Li-doped ZnSe (F-43m, 6.25% of Zn sites substituted, 1.4×10²¹ cm⁻³), regularly spaced neutral dopants, constrained to the pristine r2SCAN cell, no SO coupling by TASK on r2SCAN geometries (remark: not checked against measurements) => Ω_cell × rms hole–dopant matrix element Mkk′ for k and k′ 0.78 Å⁻¹ apart at 0.21 eV from the band edge 30 eV Å³
Be-doped GaAlAs₂ (P-4m2, 1.4×10²¹ cm⁻³, 12.5% of Al sites substituted), atomically ordered alloy, neutral dopants on a regular lattice, r2SCAN cell of the dopant-free crystal, SOC off by TASK on r2SCAN geometries (remark: not checked against measurements) => Ω_cell × rms hole–dopant matrix element Mkk′ for k and k′ 0.78 Å⁻¹ apart at 0.23 eV from the band edge 36 eV Å³
Zn-doped GaAlAs₂ (P-4m2, 1.4×10²¹ cm⁻³, 12.5% of Ga sites substituted), atomically ordered alloy, neutral dopants on a regular lattice, r2SCAN cell of the dopant-free crystal, SOC off by r²SCAN (remark: not checked against measurements) => Ω_cell × rms hole–dopant matrix element Mkk′ for k and k′ 0.78 Å⁻¹ apart at 0.23 eV from the band edge 63 eV Å³
γ-InSe:Zn (R3m) with 2% of In replaced by Zn (3.4 × 10^20 cm^-3), 3D bulk layered phase, charge-neutral ordered dopants, site bonded to 3 Se and 1 In, lower half of its layer along z, undoped r2SCAN+rVV10 cell, 3m dopant site, no spin-orbit by TASK on r2SCAN+rVV10 geometries (remark: not checked against measurements; another form is close in energy, and other methods may prefer it) => Ω_cell × rms hole–dopant matrix element Mkk′ for k and k′ 0.62 Å⁻¹ apart at 0.27 eV from the band edge 170 eV Å³